With rev-vdW-DF2, we obtain for dissociation of adsorbed cyclo[CH(SiI)CHCHCHCH] into adsorbed cyclo[CH(Si)CHCHCHCH] and adsorbed I on the Ni/Si-terminated NiSi(010) slab (axis convention b < a < c) (remark: the saddle has no imaginary mode on a rigid slab) a TS I···Si distance (bond cleavage) of 3.23 Å, a net adsorbate charge at the transition state from Bader analysis of -1.32 e and a ZPE correction to the forward barrier of -0.03 eV.